Computed values

HSE06 ΔSCF on r2SCAN+rVV10 geometries predicts that an N atom (in C9H24HfN3; bonded to 2 C and Hf, and to Al of the surface; one of 2 alike) of reacted Hf(NEtMe)4 (split into C9H24HfN3 (on Al and N) and C3H8N (on Al)) on clean (10-10) surface of AlN (coverage 0.59 per nm²) (remark: its lab check passed, but had no case like this; other products may be lower) has an E<sub>B</sub>(N 1s) (adsorbate-free surface E<sub>vac</sub> = 0, calibrated to one experimental line) of 403.57 eV and a ΔE<sub>B</sub>(N 1s) relative to the substrate line of 2.45 eV.
PBEsol ΔSCF on r2SCAN+rVV10 geometries predicts that a surface N atom (bonded to 5 Ti, and to B of the adsorbate; level with the adsorbate-free surface's top heavy atom) beside intact adsorbed BH3 on clean (100) surface of TiN (coverage 0.86 per nm²) (remark: its lab check passed, but had no case like this) has a N 1s core-level binding energy relative to E<sub>F</sub> (calibrated against one experimental peak) of 397.66 eV and a ΔE<sub>B</sub>(N 1s) relative to the substrate line of 0.23 eV.
PBEsol ΔSCF on r2SCAN+rVV10 geometries gives an N atom (in Cl3H2NTa; bonded to 2 H and Ta; accepting an H bond from N) of the adsorbed product of the step N-TaCl4* + NH2 → N-TaCl3(NH2)* + Cl (earlier: TaCl5 binds at N-H and loses Cl as HCl) on θ-TaN(0001), with a full layer of NH in the places of the next N (coverage 1.12 per nm²) (remark: its lab check passed, but had no case like this; an idealized termination; the slab is probably too thin, so it may be 0.4 eV off; the product may have lower forms) a N 1s core-level binding energy relative to E<sub>F</sub> (calibrated against one experimental peak) of 398.01 eV and a ΔE<sub>B</sub>(N 1s) relative to the substrate line of -0.22 eV.
PBEsol ΔSCF on r2SCAN+rVV10 geometries gives an N atom (bonded to 2 C and Ta; one of 4 alike) of intact adsorbed Ta(NMe2)5 on amorphous Al2O3 with 7.2 OH per nm² (coverage 0.45 per nm²) (remark: its lab check passed, but had no case like this; one small patch, and a learned potential made the glass; the surface is metastable, as it has a lower form; partly dissociated, with a bond stretched by over 18%; at best metastable, as a reacted form is lower; a bond of the surface opens) an E<sub>B</sub>(N 1s) (adsorbate-free surface E<sub>vac</sub> = 0, calibrated to one experimental line) of 402.55 eV.
r2SCAN ΔSCF on r2SCAN+rVV10 geometries predicts that an N atom (bonded to 2 C and Hf; one of 3 alike) of intact adsorbed Hf(NEt2)4 on amorphous SiO<sub>2</sub> surface at a coverage of 4.1 F atoms per nm² (coverage 0.69 per nm²) (remark: its lab check passed, but had no case like this; one small patch, and a learned potential made the glass; the surface is metastable, as it has a lower form) has an E<sub>B</sub>(N 1s) (adsorbate-free surface E<sub>vac</sub> = 0, calibrated to one experimental line) of 403.19 eV.
r2SCAN ΔSCF on r2SCAN+rVV10 geometries predicts that a surface N atom (bonded to 3 Si; 2.0 Å below the adsorbate-free surface's top heavy atom; one of 2 alike) beside reacted AlMe3 (split into CH3Al (on N) and 2 × CH3 (on Si)) on bare β-Si3N4(10-10) (coverage 0.76 per nm²) (remark: its lab check passed, but had no case like this; other products may be lower) has an E<sub>B</sub>(N 1s) (adsorbate-free surface E<sub>vac</sub> = 0, calibrated to one experimental line) of 403.38 eV, a ΔE<sub>B</sub>(N 1s) relative to the substrate line of -0.14 eV, a N 1s XPS shift due to initial-state effects, measured from the substrate's own peak of -0.01 eV and a core-hole screening contribution to the N 1s BE shift relative to the substrate signal of -0.13 eV.
RPBE ΔSCF on r2SCAN+rVV10 geometries predicts that an N atom (in H3N2; bonded to 2 H and N, and to Cu of the surface) of the adsorbed product of the step N2H4 → NHNH2* + H* (N2H4 dissociates at a bond to H) on bare Cu(100) (coverage 0.99 per nm²) (remark: the product may have lower forms) has a N 1s core-level binding energy relative to E<sub>F</sub> (calibrated against one experimental peak) of 400.35 eV.
PBEsol ΔSCF on r2SCAN+rVV10 geometries predicts that an N atom (bonded to 2 C and Hf; one of 2 alike) of intact adsorbed HfCp(NMe2)3 on hydroxyl-covered monoclinic HfO<sub>2</sub>(001) with a bridging OH density of 7.6 × 10¹⁴ cm⁻² (coverage 0.95 per nm²) (remark: its lab check passed, but had no case like this; partly dissociated, with a bond stretched by over 18%; at best metastable, as a reacted form is lower) has an E<sub>B</sub>(N 1s) (adsorbate-free surface E<sub>vac</sub> = 0, calibrated to one experimental line) of 402.64 eV.